Relaxed structures from a DFT study of these cases:
- a Si dangling bond (backed by two Si and one O) with added O near the interface of Al2O3 on Si(001)
- a Si dangling bond (backed by two Si and one O) near the interface of Al2O3 on Si(001)

They can include metastable forms and reference structures, such as a clean host or a free molecule. Learned potentials proposed many of the starting structures, and made any amorphous part.

A periodic cell (Al54H3O94Si104, charge -1), relaxed in r2SCAN:
255
Lattice="10.8885 0 0 0 10.8885 0 0.0498 0.3116 31.9149" pbc="T T T"
O 1.488 4.139 0.106
O 4 6.992 0.18
Si 8.323 2.553 0.533
Si 2.615 2.958 0.485
Si 0.281 5.196 0.535
Si 5.124 5.853 0.548
Si 5.981 10.352 0.467
Si 7.723 8.695 0.638
Si 10.679 0.45 0.68
Si 2.981 8.117 0.786
Si 6.852 1.263 1.818
Si 9.5 9.642 1.843
Si 9.552 4.111 1.865
Si 4.109 4.165 1.855
Si 1.367 6.829 1.885
Si 6.799 6.92 1.859
Si 1.427 1.51 1.954
Si 4.276 9.614 1.974
Si 5.512 2.759 3.127
Si 2.815 0.091 3.222
Si 8.204 5.533 3.165
Si 0.018 8.251 3.172
Si 8.206 0.068 3.319
Si 10.892 2.806 3.313
Si 2.742 5.492 3.271
Si 5.519 8.216 3.364
Si 6.849 4.143 4.527
Si 1.41 9.603 4.546
Si 4.146 1.47 4.583
Si 1.382 4.171 4.647
Si 4.101 6.855 4.636
Si 9.546 6.903 4.567
Si 9.562 1.435 4.662
Si 6.871 9.588 4.691
Si 5.494 5.492 5.938
Si 0.064 0.063 5.954
Si 5.482 0.1 5.979
Si 2.766 2.801 5.967
Si 8.19 2.823 5.965
Si 0.024 5.558 5.965
Si 2.745 8.247 5.953
Si 8.229 8.229 6.01
Si 1.405 1.432 7.33
Si 6.842 1.463 7.347
Si 4.127 4.166 7.317
Si 9.556 4.185 7.326
Si 1.393 6.908 7.339
Si 6.838 6.86 7.331
Si 4.105 9.61 7.321
Si 9.597 9.613 7.336
Si 8.228 0.093 8.686
Si 0.029 2.806 8.679
Si 5.474 2.829 8.695
Si 2.774 5.535 8.677
Si 8.206 5.531 8.707
Si 5.476 8.247 8.679
Si 0.05 8.272 8.707
Si 2.752 10.96 8.699
Si 4.114 1.453 10.029
Si 1.397 4.178 10.025
Si 9.561 6.929 10.048
Si 6.857 9.614 10.033
Si 9.563 1.456 10.085
Si 6.843 4.177 10.067
Si 4.128 6.888 10.066
Si 1.389 9.621 10.095
Si 5.516 0.127 11.364
Si 2.739 2.797 11.381
Si 8.172 2.808 11.443
Si 0.041 5.564 11.369
Si 5.53 5.563 11.442
Si 2.757 8.243 11.425
Si 8.205 8.272 11.435
Si 0.023 10.981 11.475
Si 4.152 4.13 12.693
Si 9.534 4.247 12.712
Si 4.175 9.642 12.679
Si 6.821 1.436 12.84
Si 1.396 1.477 12.81
Si 1.373 6.886 12.787
Si 6.895 6.924 12.857
Si 9.51 9.638 12.853
Si 2.815 5.474 14.016
Si 10.836 2.9 14.065
Si 5.523 8.384 14.112
Si 2.846 10.953 14.066
Si 5.439 2.819 14.17
Si 8.268 5.534 14.232
Si 10.869 8.236 14.169
Si 8.141 10.995 14.287
Si 4.139 6.935 15.267
Si 1.43 4.155 15.378
Si 1.42 9.644 15.373
Si 9.487 1.624 15.533
Si 6.817 4.159 15.536
Si 4.085 1.438 15.57
Si 9.586 6.912 15.692
Si 6.75 9.654 15.738
Si 0.443 0.57 16.435
Si 2.146 2.251 16.594
Si 5.681 5.869 16.649
Si 2.661 8.111 16.618
Si 0.506 5.778 16.766
Si 7.964 8.074 17.044
Si 5.574 0.413 17.12
Si 7.942 2.707 17.057
O 1.563 6.99 17.165
O 6.851 6.864 17.29
O 6.95 1.366 17.529
H 4.892 5.319 17.767
O 3.587 8.707 17.786
H 0.118 0.273 17.857
O 0.409 5.02 18.212
O 2.2 2.338 18.254
O 8.515 8.734 18.406
O 8.276 3.355 18.474
O 5.157 0.379 18.75
Al 1.612 0.85 19.317
Al 1.052 3.626 19.264
O 1.52 10.025 19.273
Al 7.008 0.888 19.438
Al 3.743 8.27 19.451
O 8.77 0.619 19.622
O 2.491 4.677 19.591
O 5.452 7.642 19.554
O 0.331 2.048 19.679
O 5.393 4.726 19.829
Al 1.162 6.05 19.77
O 7.918 5.629 19.869
Al 8.641 9.635 19.944
Al 6.25 6.174 20.016
O 2.256 7.476 20.001
O 10.696 7.212 20.107
Al 7.64 3.788 20.161
O 6.576 2.316 20.319
O 6.897 10.152 20.301
Al 0.866 8.793 20.364
Al 4.419 11.085 20.445
O 2.871 1.037 20.556
Al 9.829 1.603 20.649
Al 3.888 4.442 20.589
O 0.274 4.677 20.585
Al 9.123 6.642 20.725
O 4.287 9.385 20.718
O 10.183 9.653 20.789
Al 6.037 8.69 20.992
O 8.094 8.123 21.104
O 9.068 3.135 21.172
O 4.123 3.036 21.614
O 6.077 6.689 21.754
O 5.242 0.739 21.92
O 6.928 4.088 22.048
O 3.401 5.505 22.022
O 10.641 0.955 22.056
Al 2.806 1.919 22.099
Al 5.84 2.524 22.073
O 1.377 9.24 22.109
Al 10.458 4.443 22.169
O 9.092 5.688 22.241
O 1.531 3.143 22.406
Al 10.63 10.058 22.52
Al 4.639 6.507 22.746
O 6.251 9.163 22.757
O 7.352 1.706 22.919
Al 8.205 8.482 22.921
Al 6.682 10.957 22.92
Al 8.327 3.142 22.987
Al 2.182 4.661 23.029
O 0.732 5.631 23.055
Al 7.222 5.591 23.11
O 3.974 8.012 23.243
O 9.999 8.32 23.172
O 8.407 10.277 23.178
O 2.185 0.921 23.389
Al 2.418 8.815 23.421
O 10.071 3.18 23.463
Al 0.443 1.818 23.562
O 5.252 2.767 23.939
Al 10.91 7.017 23.946
O 5.489 5.593 23.953
O 7.652 7.151 23.951
O 7.936 4.362 24.323
Al 4.966 9.215 24.28
O 10.778 10.843 24.261
O 2.982 4.175 24.498
O 5.72 10.863 24.494
O 1.462 7.876 24.574
Al 4.759 4.246 24.723
O 3.191 9.784 24.744
Al 9.138 10.558 24.813
Al 5.07 1.467 25.088
Al 2.14 0.471 25.18
O 1.058 2.097 25.346
O 10.253 6.14 25.326
Al 8.866 5.058 25.614
Al 7.373 7.702 25.641
O 5.674 8.282 25.61
O 8.455 9.116 25.571
O 3.458 1.606 25.727
Al 2.37 3.141 25.954
O 8.463 0.71 26.063
Al 2.003 8.496 26.212
O 5.882 2.132 26.509
O 4.56 4.459 26.48
O 7.773 6.149 26.477
O 1.512 10.255 26.565
O 1.871 4.902 26.677
O 9.9 4.209 26.796
O 3.455 7.491 26.754
Al 0.281 5.762 26.873
Al 7.336 1.46 27.135
Al 3.453 5.767 27.076
O 0.742 7.537 27.097
Al 8.162 9.851 27.244
Al 5.18 8.183 27.398
O 7.224 8.361 27.584
Al 4.785 2.934 27.714
O 9.848 9.821 27.71
O 2.915 3.006 27.851
Al 9.69 2.96 27.997
Al 0.569 10.787 28.03
O 7.958 2.719 28.133
O 7.04 10.958 28.148
Al 7.611 6.7 28.199
O 5.666 6.646 28.278
Al 10.563 8.295 28.281
O 4.674 9.511 28.329
O 10.563 1.467 28.441
O 0.439 5.378 28.646
Al 1.878 4.356 28.718
O 9.383 7.108 28.693
O 4.623 1.497 28.837
O 5.668 3.913 28.928
O 3.32 5.434 28.86
O 2.088 0.447 29.113
Al 5.458 10.833 29.078
O 0.723 9.282 29.236
O 7.977 5.329 29.299
Al 5.015 5.483 29.418
Al 2.968 1.93 29.487
Al 7.345 3.715 29.518
Al 9.805 5.507 29.628
O 9.796 3.583 29.675
O 1.444 3.003 29.772
Al 10.831 2.17 30.159
Al 1.62 10.204 30.356
O 5.705 10.795 30.817
O 5.598 5.619 31.02
O 0.473 0.527 31.07
O 3.376 2.452 31.197
O 7.495 3.198 31.157
O 10.401 6.04 31.18
H 8.186 8.606 31.173
O 2.424 9.346 31.539
O 9.741 1.971 31.877

A periodic cell (Al54H3O94Si104, charge -1), relaxed in r2SCAN:
255
Lattice="10.8885 0 0 0 10.8885 0 0.0498 0.3116 31.9149" pbc="T T T"
O 1.213 4.341 0.082
O 3.991 7.113 0.09
Si 2.575 3.447 0.341
Si 8.32 2.567 0.53
Si 0.038 5.406 0.537
Si 5.13 5.988 0.477
Si 5.989 10.416 0.483
Si 7.746 8.786 0.643
Si 10.665 0.418 0.667
Si 2.998 8.274 0.69
Si 1.514 1.631 1.699
Si 6.823 1.34 1.829
Si 1.314 7.008 1.785
Si 6.788 7.018 1.835
Si 9.469 4.18 1.873
Si 4.096 4.373 1.858
Si 9.469 9.722 1.915
Si 4.28 9.69 1.977
Si 2.804 0.224 3.13
Si 5.464 2.868 3.094
Si 0.052 2.866 3.182
Si 8.147 5.61 3.167
Si 2.682 5.667 3.225
Si 0.009 8.348 3.187
Si 8.172 0.165 3.346
Si 5.518 8.299 3.358
Si 4.119 1.562 4.546
Si 6.8 4.234 4.521
Si 9.529 6.972 4.549
Si 1.407 9.736 4.504
Si 9.589 1.544 4.603
Si 1.366 4.259 4.572
Si 4.072 6.968 4.62
Si 6.852 9.668 4.699
Si 0.053 0.163 5.927
Si 2.745 2.899 5.923
Si 8.192 2.915 5.919
Si 0.009 5.621 5.928
Si 5.451 5.583 5.926
Si 2.73 8.37 5.927
Si 5.457 0.192 5.957
Si 8.221 8.304 5.998
Si 1.394 1.526 7.303
Si 6.844 1.545 7.307
Si 4.103 4.244 7.299
Si 9.544 4.265 7.305
Si 6.82 6.94 7.313
Si 1.383 6.991 7.293
Si 4.093 9.704 7.312
Si 9.593 9.695 7.309
Si 2.737 0.162 8.681
Si 8.219 0.168 8.66
Si 0.016 2.885 8.661
Si 5.47 2.905 8.662
Si 2.756 5.619 8.652
Si 8.193 5.607 8.684
Si 0.043 8.345 8.677
Si 5.466 8.329 8.663
Si 4.114 1.528 10.008
Si 6.836 4.245 10.044
Si 1.388 4.254 10.008
Si 4.12 6.959 10.046
Si 9.555 7 10.023
Si 6.855 9.687 10.017
Si 9.557 1.524 10.064
Si 1.383 9.692 10.068
Si 5.51 0.195 11.348
Si 2.739 2.868 11.362
Si 8.163 2.872 11.423
Si 0.03 5.633 11.352
Si 5.524 5.627 11.421
Si 2.75 8.313 11.404
Si 8.202 8.336 11.418
Si 0.017 0.155 11.453
Si 4.158 4.189 12.682
Si 9.528 4.305 12.694
Si 4.174 9.704 12.664
Si 1.397 1.534 12.788
Si 6.818 1.497 12.828
Si 1.372 6.949 12.767
Si 6.895 6.979 12.839
Si 9.512 9.696 12.838
Si 10.833 2.952 14.042
Si 2.815 5.532 13.994
Si 5.522 8.436 14.094
Si 2.848 11.013 14.056
Si 5.442 2.874 14.171
Si 8.262 5.58 14.22
Si 10.874 8.294 14.157
Si 8.137 0.157 14.268
Si 1.435 4.199 15.349
Si 4.148 6.979 15.252
Si 1.435 9.69 15.367
Si 9.49 1.664 15.511
Si 6.828 4.198 15.549
Si 4.089 1.487 15.574
Si 9.591 6.956 15.669
Si 6.753 9.697 15.721
Si 0.449 0.615 16.416
Si 2.142 2.3 16.584
Si 5.682 5.912 16.648
Si 2.678 8.15 16.614
Si 0.516 5.82 16.736
Si 7.971 8.11 17.021
Si 5.579 0.443 17.123
Si 7.959 2.72 17.062
O 1.568 7.033 17.14
O 6.848 6.916 17.278
O 6.961 1.383 17.53
H 0.12 0.326 17.84
H 4.888 5.373 17.768
O 3.606 8.713 17.798
O 2.171 2.377 18.246
O 0.436 5.049 18.173
O 8.532 8.758 18.38
O 8.332 3.332 18.485
O 5.175 0.384 18.759
Al 1.611 0.876 19.3
Al 0.992 3.653 19.276
O 1.502 10.052 19.273
Al 7.021 0.864 19.444
Al 3.755 8.253 19.459
O 8.782 0.589 19.623
O 5.451 7.602 19.615
O 0.325 2.053 19.702
O 2.433 4.678 19.661
Al 1.142 6.074 19.747
O 5.349 4.723 19.827
O 7.922 5.576 19.88
Al 8.657 9.594 19.945
O 2.254 7.486 19.992
Al 6.26 6.128 20.073
O 10.694 7.248 20.077
Al 7.698 3.744 20.179
O 6.599 2.301 20.319
O 6.919 10.121 20.304
Al 0.873 8.804 20.36
Al 4.407 0.212 20.459
O 0.123 4.754 20.512
O 2.864 1.063 20.552
Al 3.867 4.438 20.615
Al 9.84 1.548 20.668
Al 9.176 6.549 20.726
O 4.282 9.394 20.709
O 10.186 9.642 20.815
Al 6.027 8.696 20.988
O 8.126 8.065 21.09
O 9.103 3.085 21.202
O 4.128 3.032 21.654
O 6.13 6.611 21.81
O 5.276 0.717 21.917
O 3.429 5.529 22.032
O 10.632 0.909 22.086
Al 2.711 2.007 22.057
Al 5.858 2.494 22.087
O 6.95 4.039 22.063
O 1.401 9.232 22.124
O 1.486 3.292 22.203
Al 10.539 4.371 22.17
O 9.113 5.628 22.265
Al 10.638 10.008 22.539
O 6.229 9.132 22.745
Al 4.693 6.456 22.797
O 7.404 1.654 22.914
Al 8.236 8.406 22.889
Al 6.695 10.924 22.918
Al 8.363 3.106 22.993
Al 2.194 4.694 23.006
Al 7.26 5.542 23.127
O 0.738 5.639 23.068
O 10.026 8.287 23.199
O 8.377 10.189 23.227
O 4.01 7.944 23.307
O 2.112 1.042 23.385
Al 2.464 8.777 23.415
O 10.112 3.123 23.502
Al 0.339 1.69 23.669
O 5.322 2.697 23.98
O 5.507 5.517 24.008
Al 0.039 6.987 24.013
O 7.67 7.127 23.964
O 7.996 4.318 24.326
Al 5.02 9.184 24.29
O 10.712 10.821 24.282
O 2.982 4.027 24.394
O 5.8 10.826 24.526
O 1.493 7.873 24.594
O 3.272 9.861 24.608
Al 4.733 4.158 24.718
Al 9.092 10.468 24.844
Al 2.221 0.464 25.126
Al 5.105 1.409 25.127
O 1.039 2.001 25.435
O 10.273 6.162 25.417
Al 8.917 5.04 25.613
Al 7.425 7.642 25.666
O 5.747 8.284 25.663
O 8.556 9.027 25.689
O 3.479 1.588 25.764
Al 2.302 3.183 25.95
O 8.549 0.589 26.191
Al 2.013 8.38 26.243
O 1.802 4.924 26.439
O 7.712 6.039 26.423
O 1.498 10.172 26.41
O 4.42 4.287 26.476
O 5.873 1.995 26.608
O 3.502 7.402 26.696
O 9.9 4.197 26.847
Al 3.308 5.665 27.044
Al 0.284 5.682 27.056
Al 7.35 1.338 27.201
O 0.887 7.464 27.251
Al 5.174 8.024 27.412
Al 8.256 9.713 27.373
Al 4.681 2.824 27.724
O 7.357 8.223 27.701
Al 0.423 10.817 27.695
O 2.755 2.918 27.885
O 9.979 9.641 27.931
Al 9.684 2.925 27.989
O 7.962 2.628 28.166
Al 7.63 6.507 28.152
O 7.064 10.836 28.223
O 10.536 1.417 28.312
O 5.71 6.499 28.256
O 9.583 6.691 28.369
O 4.705 9.351 28.373
Al 10.667 8.055 28.493
O 4.404 1.27 28.787
O 0.654 5.074 28.823
O 3.325 5.41 28.784
O 5.605 3.768 28.944
O 1.762 10.854 28.923
Al 2.666 1.485 29.007
Al 5.445 10.697 29.108
O 8.003 5.194 29.294
Al 2.122 4.164 29.378
Al 4.97 5.381 29.432
Al 7.282 3.627 29.511
Al 9.868 5.307 29.613
O 9.856 3.43 29.693
O 0.513 8.473 29.948
O 1.513 2.455 29.983
Al 10.737 1.94 30.154
Al 1.317 9.88 30.367
O 3.309 3.875 30.789
O 5.706 10.867 30.828
O 5.655 5.713 30.983
O 0.21 11.172 31.009
O 7.482 3.137 31.144
O 10.112 6.071 31.156
H 8.226 8.717 31.18
O 2.57 9.646 31.49
O 9.723 1.949 31.895

A periodic cell (Al54H3O94Si104, net moment 1 μB), relaxed in r2SCAN:
255
Lattice="10.8885 0 0 0 10.8885 0 0.0498 0.3116 31.9149" pbc="T T T"
O 1.496 4.133 0.119
O 4.003 6.989 0.185
Si 8.327 2.55 0.526
Si 2.623 2.95 0.481
Si 0.285 5.189 0.533
Si 5.126 5.848 0.543
Si 5.985 10.349 0.461
Si 7.726 8.69 0.632
Si 10.683 0.447 0.673
Si 2.982 8.115 0.784
Si 6.856 1.259 1.812
Si 9.504 9.637 1.836
Si 9.556 4.104 1.863
Si 4.114 4.159 1.853
Si 1.37 6.823 1.884
Si 6.804 6.915 1.855
Si 1.432 1.504 1.953
Si 4.281 9.609 1.973
Si 5.517 2.751 3.124
Si 2.821 0.085 3.219
Si 8.208 5.527 3.162
Si 0.021 8.246 3.168
Si 8.212 0.063 3.312
Si 0.011 2.801 3.31
Si 2.747 5.485 3.267
Si 5.525 8.208 3.36
Si 6.849 4.14 4.522
Si 1.411 9.601 4.539
Si 4.147 1.467 4.579
Si 1.383 4.17 4.643
Si 4.102 6.853 4.63
Si 9.546 6.901 4.56
Si 9.562 1.434 4.654
Si 6.871 9.588 4.682
Si 5.496 5.487 5.936
Si 0.067 0.059 5.95
Si 5.484 0.096 5.977
Si 2.768 2.798 5.964
Si 8.191 2.819 5.963
Si 0.024 5.555 5.962
Si 2.747 8.245 5.951
Si 8.232 8.224 6.005
Si 1.401 1.434 7.322
Si 6.838 1.464 7.34
Si 4.123 4.168 7.312
Si 9.552 4.186 7.32
Si 1.389 6.91 7.331
Si 6.834 6.863 7.322
Si 4.103 9.612 7.316
Si 9.593 9.615 7.327
Si 8.226 0.093 8.684
Si 0.027 2.805 8.679
Si 5.472 2.828 8.694
Si 2.772 5.535 8.675
Si 8.203 5.531 8.705
Si 5.475 8.246 8.679
Si 0.048 8.271 8.706
Si 2.749 10.96 8.697
Si 4.106 1.457 10.022
Si 1.39 4.182 10.018
Si 9.553 6.933 10.041
Si 6.852 9.619 10.027
Si 9.556 1.46 10.078
Si 6.836 4.181 10.061
Si 4.121 6.892 10.059
Si 1.382 9.627 10.087
Si 5.51 0.128 11.364
Si 2.734 2.8 11.383
Si 8.167 2.812 11.445
Si 0.034 5.565 11.369
Si 5.522 5.564 11.445
Si 2.753 8.246 11.426
Si 8.2 8.276 11.437
Si 10.905 10.983 11.475
Si 4.144 4.132 12.693
Si 9.526 4.251 12.709
Si 4.167 9.648 12.676
Si 6.811 1.442 12.834
Si 1.386 1.481 12.804
Si 1.365 6.891 12.78
Si 6.887 6.927 12.851
Si 9.501 9.646 12.851
Si 2.805 5.477 14.023
Si 10.828 2.902 14.071
Si 5.517 8.39 14.118
Si 2.839 10.958 14.069
Si 5.43 2.821 14.18
Si 8.26 5.535 14.235
Si 10.864 8.239 14.171
Si 8.13 11 14.289
Si 4.138 6.933 15.261
Si 1.425 4.149 15.379
Si 1.412 9.649 15.367
Si 9.476 1.624 15.53
Si 6.813 4.161 15.535
Si 4.076 1.438 15.572
Si 9.581 6.913 15.684
Si 6.743 9.662 15.736
Si 0.425 0.561 16.446
Si 2.134 2.243 16.607
Si 2.66 8.116 16.622
Si 5.675 5.87 16.657
Si 0.502 5.777 16.773
Si 7.963 8.078 17.048
Si 5.566 0.418 17.137
Si 7.936 2.707 17.069
O 1.559 6.993 17.14
O 6.849 6.87 17.27
O 6.942 1.369 17.529
H 4.891 5.318 17.776
O 3.59 8.707 17.782
H 0.081 0.25 17.857
O 0.408 5.02 18.21
O 2.202 2.333 18.259
O 8.52 8.739 18.399
O 8.281 3.362 18.474
O 5.147 0.381 18.756
Al 1.613 0.851 19.337
Al 1.039 3.63 19.279
O 1.518 10.029 19.26
Al 7.006 0.885 19.457
O 5.461 7.641 19.542
Al 3.752 8.264 19.452
O 8.768 0.62 19.623
O 2.48 4.675 19.601
O 0.324 2.046 19.674
O 5.378 4.734 19.824
Al 1.162 6.052 19.792
O 7.916 5.63 19.87
Al 8.642 9.632 19.95
Al 6.247 6.172 20.028
O 2.258 7.478 19.989
O 10.697 7.215 20.11
Al 7.648 3.79 20.175
O 6.575 2.324 20.316
O 6.895 10.144 20.291
Al 0.868 8.798 20.363
Al 4.413 11.08 20.461
O 2.868 1.034 20.571
Al 3.883 4.445 20.597
O 0.254 4.682 20.582
Al 9.828 1.598 20.656
Al 9.126 6.637 20.734
O 4.29 9.378 20.719
O 10.188 9.659 20.785
Al 6.041 8.683 20.998
O 8.1 8.123 21.103
O 9.07 3.13 21.176
O 4.123 3.036 21.615
O 6.071 6.703 21.753
O 5.252 0.738 21.918
O 6.929 4.092 22.046
O 3.4 5.511 22.025
O 10.651 0.954 22.056
Al 2.799 1.932 22.107
Al 5.84 2.526 22.078
O 1.382 9.244 22.105
Al 10.467 4.439 22.181
O 9.093 5.681 22.246
O 1.526 3.16 22.397
Al 10.632 10.058 22.521
Al 4.64 6.511 22.752
O 6.258 9.166 22.759
O 7.354 1.708 22.918
Al 8.207 8.485 22.925
Al 6.688 10.959 22.926
Al 8.33 3.142 22.994
Al 2.184 4.669 23.036
O 0.734 5.638 23.053
Al 7.227 5.59 23.118
O 3.976 8.017 23.245
O 10.002 8.321 23.168
O 8.415 10.281 23.175
O 2.183 0.933 23.396
Al 2.421 8.821 23.422
O 10.073 3.175 23.47
Al 0.439 1.809 23.576
O 5.254 2.767 23.938
Al 10.912 7.021 23.95
O 5.492 5.592 23.951
O 7.655 7.151 23.952
O 7.937 4.36 24.327
Al 4.968 9.219 24.284
O 10.779 10.846 24.26
O 2.984 4.173 24.5
O 5.727 10.865 24.497
O 1.464 7.882 24.575
Al 4.762 4.246 24.724
O 3.197 9.794 24.738
Al 9.141 10.56 24.815
Al 5.075 1.469 25.089
Al 2.148 0.473 25.186
O 10.257 6.139 25.325
O 1.059 2.095 25.356
Al 8.868 5.059 25.616
Al 7.376 7.703 25.643
O 5.676 8.283 25.611
O 8.458 9.117 25.568
O 3.464 1.61 25.731
Al 2.372 3.141 25.957
O 8.468 0.711 26.064
Al 2.003 8.493 26.216
O 5.888 2.135 26.507
O 4.563 4.46 26.481
O 7.777 6.149 26.478
O 1.518 10.252 26.565
O 1.873 4.9 26.68
O 9.904 4.211 26.798
O 3.457 7.491 26.754
Al 0.282 5.76 26.874
Al 7.34 1.46 27.134
Al 3.454 5.768 27.076
O 0.743 7.534 27.099
Al 8.166 9.851 27.242
Al 5.182 8.183 27.399
O 7.229 8.361 27.583
Al 4.789 2.934 27.711
O 9.852 9.821 27.71
O 2.919 3.005 27.854
Al 9.694 2.958 27.994
Al 0.572 10.785 28.026
O 7.963 2.716 28.135
O 7.042 10.957 28.147
Al 7.615 6.7 28.2
O 5.672 6.648 28.28
Al 10.565 8.294 28.282
O 4.675 9.508 28.333
O 10.573 1.467 28.438
O 0.442 5.377 28.649
Al 1.882 4.356 28.715
O 9.385 7.109 28.701
O 4.629 1.497 28.836
O 5.671 3.911 28.928
O 3.323 5.435 28.86
O 2.093 0.448 29.112
Al 5.462 10.832 29.072
O 0.728 9.28 29.236
O 7.98 5.326 29.301
Al 5.018 5.481 29.413
Al 2.975 1.93 29.482
Al 7.347 3.713 29.515
Al 9.806 5.504 29.625
O 9.801 3.578 29.676
O 1.456 3.007 29.781
Al 10.843 2.168 30.148
Al 1.627 10.203 30.351
O 5.706 10.792 30.815
O 5.599 5.614 31.019
O 0.478 0.527 31.068
O 3.385 2.439 31.202
O 7.495 3.198 31.157
O 10.4 6.032 31.184
H 8.189 8.598 31.169
O 2.424 9.354 31.549
O 9.742 1.966 31.883
